First-principles data

low-density a-InGaZnO₄ (ρ = 4.75 g/cm³), O atom (bonded to 1 In and 3 Ga; 3.66 Å from the defect) at an O vacancy (charge 0; the missing O was bonded to 1 In, 1 Ga and 2 Zn; nearest metals Zn at 2.1 Å, Ga at 2.2 Å, In at 2.3 Å, Zn at 2.4 Å and Zn at 3.0 Å) by LAK on r2SCAN geometries (remark: such values missed their lab check; a learned potential made the glass) => ¹⁷O quadrupole coupling C_Q (eQV_zz/h) 4.70 MHz
amorphous Al₂O₃/amorphous InGaZn₄O₇ heterostructure, O atom (bonded to 2 Al at 1.79 to 1.89 Å and 1 Zn at 1.90 Å; 2.9 Å from the defect's centre; 0.1 Å into the amorphous InGaZn4O7 from the interface) at C on O's site with added H (charge +3; 1.8 Å into the amorphous InGaZn4O7 from the interface) in a stack by HSE06 ΔSCF (remark: atoms' shifts narrowly missed their lab check; one small model of the interface; includes a wider rearrangement of the stack; a lower structure may be missing) => O 1s core-level shift relative to the same atom in the defect-free structure 0.22 eV
ZnEt2 adsorbed on bare Ge(100), with buckled dimers (p(2×2)), coverage 0.78 per nm², intact by RPA+rSE@PBEsol//r2SCAN+rVV10 (remark: not checked against measurements; at best metastable, as a reacted form is lower in r2SCAN+rVV10) => adsorption energy, negative when adsorption is favourable -0.92 eV
gas-phase ion-pair formation e⁻ + InMe2(tBu) → InMe(tBu)⁺ + CH3⁻ + e⁻ by B2GP-PLYP-D3(BJ)//ωB97X-D3(BJ) (remark: not checked against measurements) => minimum energy thermochemically required for the reaction at 0 K 8.22 eV
β-Si3N4(0001) with 6.0 NH2 and 6.0 NH per nm², etch step (*N)ZrF3 + H2O(g) → *NH + ZrF3(OH)(g) (H2O breaking the last Zr-N back bond; once the site has reacted with 2 HF; Zr in place of the reacting Si atom; the site also has a dative bond to *NH2), 1.50 nm² cell by transition-state theory on HSE06-D3(BJ)//r2SCAN+rVV10 (remark: r2SCAN+rVV10 missed its lab check on barriers; the products lie above the transition state) => log10 of the reaction rate per free site in s⁻¹ from the gas phase at 1 Torr and 25 °C -1.2, log10 of the reaction rate per free site in s⁻¹ from the gas phase at 1 Torr and 250 °C -0.2, log10 of the reaction rate per free site in s⁻¹ from the gas phase at 1 Torr and 600 °C 0.4, log base 10 of the per-second reaction rate constant of the adsorbed species at 25 °C 4.0, log base 10 of the per-second reaction rate constant of the adsorbed species at 250 °C 7.6, log base 10 of the per-second reaction rate constant of the adsorbed species at 600 °C 9.5
Ti(C₂H₄)Br₃* → TiBr₃* + C₂H₄* on Al-terminated Al₃Ti(110) by r2SCAN+rVV10//rev-vdW-DF2 (remark: the same calculation in rev-vdW-DF2 missed its lab check; may include the slab's own magnetism) => E_TS − E_IS, with the adsorbed reactant as initial state 0.54 eV
gaseous NiCpH⁻, doublet, anion of: (cyclopentadienyl)hydridonickel by ωB97X-D3(BJ) => zero-point energy 2.364 eV
diamond cubic silicon (Fd3̄m, cubic), silicon vacancy paired with a substitutional germanium dopant (V_Si–Ge_Si), net spin 1 μB at charge +1 and 0 μB at charge 0 by DFT-HSE06 (remark: the spin is unsure; a lower electronic state was found; from an extrapolated curve; such values missed their lab check) => ΔE_rel at q = +1, initial geometry q = 0 0.30 eV, Huang–Rhys factor in charge state +1, starting from the geometry of charge state 0 25
the gas-phase dissociative electron attachment e⁻ + MeCHO → HCO⁻ + CH3, parent molecule: acetaldehyde by CCSD(T)//ωB97X-D3(BJ) (remark: not checked against measurements) => minimum energy thermochemically required for the reaction at 0 K 3.24 eV
H₂O* + I* → HI* + OH* on CoSi(100) (Co/Si termination) by rev-vdW-DF2 => length of the breaking O-H bond in the transition state 2.79 Å, d_TS(H-I), forming bond 1.65 Å, imaginary frequency of the transition state (magnitude, rigid slab) 50 1/cm, net Bader charge on the adsorbate in the activated complex -0.69 e, ZPE correction to the forward barrier -0.15 eV
Rh(CH₂CHCH₂)(CO)₂(a) → Rh(CH₂CHCH)(CO)₂(a) + H(a) on the Rh(111) facet by harmonic transition-state theory on optB88-vdW//rev-vdW-DF2 (remark: the same calculation in rev-vdW-DF2 missed its lab check on barriers) => log10 of the rate constant of the forward reaction in s⁻¹ at 200 °C 4.6, log10 of the rate constant of the forward reaction in s⁻¹ at 300 °C 5.9, log10 of the rate constant of the forward reaction in s⁻¹ at 400 °C 6.8, log10 k_b (s⁻¹ per site, unit coverages) at 300 °C 5.1, log10 of the fraction of gas-phase collisions with the surface that lead to reaction at 300 °C 0.0
O₂ adsorbed on NiSi(111) exposing both Ni and Si atoms by detailed balance with unit sticking on RPBE//rev-vdW-DF2 (remark: the same calculation in rev-vdW-DF2 missed its lab check on binding energies) => log₁₀ of the desorption rate coefficient in s⁻¹ at 200 °C -9.7, log₁₀ of the desorption rate coefficient in s⁻¹ at 300 °C -5.2, log₁₀ of the desorption rate coefficient in s⁻¹ at 400 °C -2.0
elementary step CHCHCHCHCCHC* + O* → CCHCHCHCCHC* + OH* on Ir(111) by RPBE//rev-vdW-DF2 (remark: not checked against measurements) => ΔE_rxn (species adsorbed separately) 0.10 eV
hydroxylated monoclinic ZrO2(-111), with 2.3 terminal OH, 2.3 bridging OH and 2.3 H2O per nm², reaction O-H* + HfCl4 → O-HfCl3* + HCl (first ligand exchange), 1.33 nm² cell by HSE06-D3(BJ)//r2SCAN+rVV10 (remark: not checked against measurements; includes a rearrangement of the surface; other bonds change too) => ΔE_ads of the pre-reaction complex (negative when bound) -3.07 eV
amorphous In-Ga-Zn-O (In:Ga:Zn = 1:3:2), Ga atom (bonded to 4 O; 2.41 Å from the defect) at interstitial H (charge -1; as a hydroxyl; nearest metals Ga at 2.4 Å, Ga at 2.5 Å, Zn at 2.6 Å, Zn at 2.7 Å and In at 2.8 Å) by DFT-r2SCAN (remark: not checked against measurements; a learned potential made the glass; metals trap two of the electrons, and in HSE06 such forms are almost never as stable as charge +1; without the cell's charged background, about 0.2 eV higher per unit of positive charge; with the core hole its sign may differ) => initial-state Ga 1s core-level shift (CLS) from the mean Ga binding energy in the defect-free film 0.06 eV, initial-state ΔBE(Ga 1s) vs. the same atom without the defect 0.32 eV
H-terminated Ge(001)-(2×1) except at the reaction site, reaction Si2H6(g) → SiH3* + SiH3* (dissociative adsorption; SiH3 goes to the Ge atom and SiH3 to the Sn atom) at the two atoms of one dimer (bare Ge and bare Sn), 2.56 nm² cell by HSE06-D3(BJ)//r2SCAN+rVV10 with a ωB97M-V cluster correction (remark: r2SCAN+rVV10 missed its lab check on barriers) => forward reaction barrier from the adsorbed state 0.36 eV, apparent activation energy (TS relative to the separated reactants) -0.20 eV, reverse barrier 1.80 eV, overall energy barrier (largest rise from any state to a later one) 0.36 eV
a-SiOₓ (x = 1.5, Si₄₄O₆₆ model), reaction Si-Si + HF → Si-F + H-Si of one molecule with one Si-Si bond, at one 2.42 Å bond picked for a low transition state, with the attacked Si bonded to 2 O and 2 Si, and the leaving Si to 2 O and 2 Si at angles of 101°, 105° and 125° to the bond, with the molecule beside it, before it reacts by r2SCAN+rVV10 (remark: the glass is a bond-switching model) => atoms-in-molecules (AIM) charge on the Si undergoing attack 1.68 e, partial charge (Bader) on the leaving Si 1.65 e, Bader charge of the fluorine from the molecule -0.80 e, Bader charge q(H) of the transferred atom 0.76 e
HfF₄(100) slab, reaction Hf(OCH3)3* + F* + CH3OH(g) → Hf(OCH3)4* + HF(g) at a top Hf atom (originally bonded to 6 F), 1.52 nm² cell by RPBE//r2SCAN+rVV10 (remark: not checked against measurements; a state may be metastable) => ΔE of ligand uptake 0.87 eV
the gas-phase dissociative electron attachment e⁻ + AsH2(NH2) → AsH(NH2) + H⁻ by PBE0-D3(BJ)//ωB97X-D3(BJ) (remark: not checked against measurements) => minimum energy thermochemically required for the reaction at 0 K 2.20 eV
surface decomposition of CH₃CHCH₂* to CH₃CHCH* + H* on the Si termination of TaSi₂(101̄2) by harmonic transition-state theory on optB88-vdW//rev-vdW-DF2 (remark: the same calculation in rev-vdW-DF2 missed its lab check on barriers) => log10 of the rate constant of the forward reaction in s⁻¹ at 200 °C 6.3, log10 of the rate constant of the forward reaction in s⁻¹ at 300 °C 7.5, log10 of the rate constant of the forward reaction in s⁻¹ at 400 °C 8.4, log10 k_b (s⁻¹ per site, unit coverages) at 300 °C 4.9, log10 of the fraction of gas-phase collisions with the surface that lead to reaction at 300 °C -2.2
reaction Al(acac)(CH3)* → Al(acac)* + CH3* on Al-terminated RuAl(100), acac: acetylacetonate by RPBE//rev-vdW-DF2 => E_TS − E_IS, with the adsorbed reactant as initial state 1.75 eV
magnesium oxide (Fm3̄m, cubic), substitutional arsenic on the oxygen site (As_O), charge +1, 2 unpaired electrons, no free-carrier scattering, 1e20 defects/cm³ by PBEsol (partly with r2SCAN force constants) + T-matrix and Boltzmann transport (remark: the same calculation in r2SCAN missed its lab check on dopants that give free carriers; leaves out scattering by the defect's spin or reorientation) => avg. phonon-defect scattering rate (ΔM only, f = 2 THz) 0.70 ns⁻¹, avg. phonon-defect scattering rate (ΔM only, f = 3 THz) 5.0 ns⁻¹, avg. phonon-defect scattering rate (ΔM only, f = 4 THz) 30 ns⁻¹, avg. phonon-defect scattering rate (ΔM only, f = 6 THz) 160 ns⁻¹, avg. phonon-defect scattering rate (ΔM only, f = 8 THz) 27 ns⁻¹, avg. phonon-defect scattering rate (ΔM only, f = 12 THz) 20 ns⁻¹
w-AlN with 2.08% of the anion sites occupied by C and 2.08% by O, stress-free, Al48CN46O cell, single domain by DFT-PBEsol (remark: not checked against measurements) => piezoelectric stress constant e33 1.41 C/m2, piezoelectric stress constant e31 -0.66 C/m2, piezoelectric stress constant e15 -0.32 C/m2, piezoelectric modulus e31,f of a laterally clamped film -1.11 C/m2
bare TiN(100), reaction RuCp2 → C10H9Ru* + H* (by C-H scission, with the H going to the surface's N; RuCp2 = bis(cyclopentadienyl)ruthenium) at a full inhibitor layer of ethanol (bound by EtOH → C2H5O* + ½ H2; 6.7 per nm²), less one molecule per cell,, 1.78 nm² cell by r2SCAN+rVV10 (remark: not checked against measurements; a lower path may exist) => apparent barrier (transition state vs. separated reactants) 1.65 eV, ΔE_TS, inhibited minus uninhibited surface, each at its best site 1.41 eV
zinc-blende AlAs (F-43m), interstitial Co by DFT-r2SCAN (remark: this charge state isn't settled) => Bader charge of the Co atom in charge state 0 -0.26 e
gas-phase reaction SnCl3(OtBu) → SnCl3 + OtBu by a collision-limit estimate on CCSD(T)//PBE0-D3(BJ) (remark: not checked against measurements) => log10 of the upper limit to the high-pressure-limit rate constant (s⁻¹) at 200 °C -16.3, log10 of the upper limit to the high-pressure-limit rate constant (s⁻¹) at 300 °C -10.0, log10 of the upper limit to the high-pressure-limit rate constant (s⁻¹) at 400 °C -5.6
two-atom system of uncharged As and Os in free space, lowest electronic state found, head-on collision, by centre-of-mass energy by scalar-relativistic MP2 (remark: not checked against measurements) => distance of closest approach at 1000 eV 0.673 Å
a bilayer of H-WSTe (Te-W-S from the bottom) on MoSe2 midway between AbA BaB and AbA CbC stacking, sites lettered from the bottom, anions in capitals, strained to a common lattice by rev-vdW-DF2 (remark: not checked against measurements) => electrostatic potential offset between vacuum plateaus (top minus bottom) -1238.6 mV
bixbyite In2O3 (Ia-3), Fe migration by the interstitial mechanism, path: the lowest for long-range travel, charge +2 by DFT-PBEsol (remark: not checked against measurements) => activation barrier for hopping 0.57 eV
unsupported 6-cation-layer Hf₀.₅Zr₀.₅O₂ (100) slab cleaved from the tetragonal P42/nmc phase, indexed on a 3.6 × 3.6 × 5.2 Å cell, Hf and Zr in alternate planes, bare by one-shot HSE06 on r2SCAN+rVV10 orbitals and geometries (remark: not checked against measurements; the film left that phase as it relaxed, and what it became depends on the search) => surface excess energy per unit area relative to the parent crystal, averaged over both sides 1.143 J/m^2, ΔE_tot w.r.t. the bulk P21/c phase 566.4 meV per cation
gas-phase reaction HfI4 + Si(NH2)4 → Hf(NH2)I3 + SiI(NH2)3, second reactant: a molecular model of an amino group; surface modeled: silicon nitride by PBE0-D3(BJ)//ωB97X-D3(BJ) (remark: not checked against measurements; the pair has a much lower bound form, so the molecule may stay on the site instead) => Δ_rH(298 K) 36.9 kJ/mol
amorphous In-Ga-Zn-O (In:Ga:Zn = 3:2:1), nearest metal to an H on metal at an O vacancy holding one H (charge +1) by LAK ΔSCF on r2SCAN geometries (remark: not checked against measurements; a learned potential made the glass; some sites include a lasting rearrangement of the glass) => 1σ width of the In 3d core-level shift (CLS) distribution for the 5 sites where that species is In 0.36 eV